DFT results

gamma-InSe, +2.4% (10-10) biaxial strain
functional: evGW0@r²SCAN
theoretical electronic band gap: 1.47 eV
experiment: unstrained InSe (rhombohedral, R3m): band gap 1.32 eV (indirect)

C26H26S2 [#2], at a pressure of 1 GPa
functional: optB88-vdW
theoretical electronic band gap: 2.33 eV

Ga4Te2SeS [R3m]
functional: rev-vdW-DF2
theoretical electronic band gap: 0.26 eV

Cu2GeTe3 [#8]
functional: SOGGA11
theoretical electronic band gap: 0.00 eV

vanadium niobium oxide VNbO5 [#129]
functional: vdW-DF3-opt1
theoretical electronic band gap: 1.36 eV

RaLi2GeSe4 [#121], uniaxial [100] strain of -0.8%
functional: SOGGA
theoretical electronic band gap: 1.28 eV

Ag3TlGa2Te6 [I-4]
functional: OFR2
remark: doubtful: the gap is so narrow that the bands may be crossed or inverted
theoretical electronic band gap: 0.10 eV

tantalum iron arsenide TaFeAs [#189]
functional: PBEsol+SOC
theoretical electronic band gap: 0.00 eV

MgSrPF [#129]
functional: DD-PBE0
theoretical electronic band gap: 2.74 eV

C5H6N2O5 [#2], -2.4% (001) biaxial strain
functional: r²SCAN+rVV10
theoretical electronic band gap: 2.65 eV

BaCO3 [Pmmn]
functional: GGA-PBEsol
theoretical electronic band gap: 4.52 eV

PbHg5Se6 [C2/m]
functional: r²SCAN
theoretical electronic band gap: 0.00 eV

ZnCu2GeS4 [#40]
functional: r²SCAN
theoretical electronic band gap: 0.69 eV
experiment: ZnCu2GeS4 (phase not stated): band gap 2.2 eV

Ti2PBi [P63/mmc], on the lattice of Ti2PSb
functional: HSE
theoretical electronic band gap: 0.00 eV

tin telluride SnTe2 [#186], -3% (0001) biaxial strain
functional: r²SCAN+rVV10
theoretical electronic band gap: 0.00 eV

MnNi2Al [Cmmm], on the lattice of MnPt2Al
functional: r²SCAN
theoretical electronic band gap: 0.00 eV

samarium manganese germanide SmMnGe [#129]
functional: GGA-PBEsol
theoretical electronic band gap: 0.00 eV

CsTaF6 [R-3], on the lattice of TlTaF6
functional: TASK
theoretical electronic band gap: 8.01 eV

Sc2NAs [R-3m]
functional: HSE
theoretical electronic band gap: 0.00 eV

copper aluminum selenide CuAlSe2 [#160]
functional: PBE0
theoretical electronic band gap: 0.87 eV
experiment: CuAlSe2 (chalcopyrite, I-42d): band gap 2.7 eV (direct)

HgAgSI [#51], +2.4% (001) biaxial strain
functional: GW (G₀W₀@r²SCAN)
theoretical electronic band gap: 2.42 eV

Al3InSb2As2 [#160], -1.5% (0001) biaxial strain
functional: PBEsol+SOC
theoretical electronic band gap: 0.00 eV

CS2 [#60]
functional: DFT-LDA
theoretical electronic band gap: 2.24 eV

MnCs2F2Cl4 [#139]
functional: HSE
theoretical electronic band gap: 2.00 eV